Compound; Symmetry; Case; Method; Remark; Result
CaZn4Cu; No. 65; -; DFT-PBEsol; -; volume 16.3 Å³/atom
MgPbPt6O8; No. 200; -; DFT-PBE; -; volume 12.5 Å³/atom
HfMoCo4; No. 216; -; SevenNet-l3i5 (machine-learned potential); -; lowest optical-branch frequency at the BZ center (negative for an imaginary mode) 71.38 cm^-1
Ti4PdPt3Si4; No. 215; -; DFT-PBEsol; without LO-TO splitting; highest-frequency Γ mode without LO–TO splitting 366 cm^-1
FeSe; -; nanosheet, +0.5% in-plane biaxial strain; DFT-PBEsol; doubtful; "DOS near EF (about ±0.2 eV) 0.690 states/eV per atom; strain energy per atom 0.385 meV/atom; mean in-plane 2D stress (positive = tensile) 0.431 N/m"
Zr2SnPtS8; No. 12; -; PET-OMat-S (machine-learned potential); -; total energy with respect to the C2/m configuration with 67% unlike-atom pairs 0.760 meV/atom
BaSrV2O6; No. 187; -; DFT-PBE; -; formation energy from the elements -2.61 eV per atom
Pb3SnO4; No. 6; +2% biaxial strain parallel to (001); r2SCAN+rVV10; -; computed E_gap 1.89 eV
RhCu3; Cmmm; +1.5% biaxial strain in the (001) plane; DFT-PBEsol; -; "distance from Rh to its farthest first-shell neighbor 2.643 Å; strain perpendicular to the (001) plane -1.322 %"
Li2SiO3; No. 36; -; DFT-PBE; -; "polycrystalline shear modulus in the Voigt-Reuss-Hill approximation 51.36 GPa; polycrystalline Young's modulus (Hill) 125.0 GPa"
Cd2Hg2STe3; No. 6; -; Stillinger-Weber (force field); -; "polycrystalline shear modulus in the Voigt-Reuss-Hill approximation 18.49 GPa; polycrystalline Young's modulus (Hill) 49.10 GPa; Poisson's ratio (Hill) 0.328; vL (polycrystal) 3.237 km s⁻¹; polycrystalline transverse sound velocity 1.638 km s⁻¹; Debye temperature from elastic constants 173.4 K"
Ga3Al3PAs5; No. 156; in the In3Al3PAs5 lattice; DFT (LDA); -; bulk modulus K 45 GPa